DFT results

Formula & Symmetry & Case & Functional & Remark & Result & experiment \\
\hline
Ta6CN2 & P-31m, #162 & - & PBEsol & - & heat of formation -0.92 eV/atom & - \\
CdIn3GeN5 & P21 & - & r2SCAN & - & volume per atom 14.6 Å³/atom & - \\
Cu7Se4 & P-43m & - & r2SCAN & - & calculated bandgap energy 0.00 eV & - \\
lead iridium sulfide (PbIr2S4) & Fd-3m, #227 & - & r2SCAN & - & volume per atom 21.2 Å³/atom & - \\
hexagonal GdInO3 & - & - & a search for hops corrected in HSE06 (with a learned potential, which alone relaxed some or all structures) & - & copper interstitial migration energy along the most favorable pathway (HSE06) 0.58 eV & - \\
Ir2CuP2Br & I4/mmm, #139 & - & r2SCAN & - & volume per atom 18.2 Å³/atom & - \\
Dy2Co2Sn & Immm & - & r2SCAN & 4f moments left out & largest atomic magnetic moment 1.36 μB; magnetization 0.18 T; magnitude of the spin polarisation P at the Fermi energy 46 %; energy advantage of parallel spin alignment over the best alternative arrangement 21 meV per magnetic atom & - \\
(110) Ga2GeTe surface & I-42d, #122 & - & r2SCAN+rVV10 & - & IP 4.81 eV & - \\
titanium vanadium carbide (TiVC2) & P63/mmc, #194 & - & r2SCAN & - & D_calc 5.37 g cm⁻³; formation energy with respect to competing phases 85 meV per atom; crystal binding energy relative to isolated atoms 6.85 eV/atom; electronic density of states at the Fermi level N(EF) 0.48 per eV per atom & - \\
zinc tin tantalum oxide (Zn2Sn3Ta2O13) & P-1, #2 & (01-1) slab & r2SCAN & - & surface energy per unit area 1.30 J/m2 & - \\
Cd5SeS4 & R3m, #160 & Ag_{i} center & r2SCAN+rVV10 & may include the filling of a band & binding energy of a single interstitial Ag atom -1.79 eV & - \\
(101) Zr8O3N2 surface & C2/m, #12 & - & r2SCAN & - & vacuum work function 3.42 eV & - \\
titanium sulfide (Ti39S40) & Cm, #8 & - & PBEsol & - & heat of formation -1.62 eV/atom & - \\
intermetallic CsLiZn10Al2 & I4/m, #87 & - & r2SCAN+rVV10 & - & volume per atom 16.6 Å³/atom & - \\
Li3Ga4SbTe6 & R3, #146 & - & the study of doping limits (r2SCAN, against HSE06's band edges) & - & p-type Fermi level limit above Ev 0.50 eV; n-type doping limit below the CBM 0.44 eV; doping limit (lesser of n-type and p-type) 0.44 eV & - \\
(110) intermetallic LiCo3Ga4 surface & Im-3m, #229 & - & RPBE & - & E_ads(H) from RPBE -0.29 eV & - \\
clinoenstatite (MgSiO3) & P21/c, #14 & - & r2SCAN & - & heat of formation -3.07 eV/atom & formation enthalpy = -1548.9 kJ/mol, or -3.2107 eV/atom (clinoenstatite, 298.15 K, HF solution calorimetry) \\
strontium lead telluride (SrPbTe2) & R-3m, #166 & (0001) slab & r2SCAN+rVV10 & - & surface energy per unit area 0.49 J/m2 & - \\
molybdenum selenide (Mo6Se7) & P1, #1 & - & r2SCAN & - & magnetic moment per atom 0.00 μB per atom & - \\
(110) pseudobrookite-type Sc2TiO5 surface & - & - & r2SCAN+rVV10 & - & surface energy per unit area 1.03 J/m2 & - \\
SnSiO3 & R-3, #148 & - & r2SCAN & - & bulk modulus 41 GPa & - \\
CdIn2GeN4 & I-42m, #121 & - & HSE06 & - & heat of formation 0.05 eV/atom & - \\
(001) Ti4GaGe3Sb3Te surface & P-4m2, #115 & slab: large & RPBE & - & E_ads(O) from RPBE 0.30 eV & - \\
NaTlBi2Ti2O8 & P21, #4 & - & r2SCAN+rVV10 & - & minimum energy spacing between the highest and second-highest valence bands near the band edge 0.00 eV; minimum eigenvalue of the hole effective-mass tensor 0.68 mₑ; hole effective mass in the heaviest direction 5.40 mₑ; splitting between the spin-up and spin-down valence band maxima 0.00 eV; splitting between the top two valence bands at the VBM 0.15 eV & - \\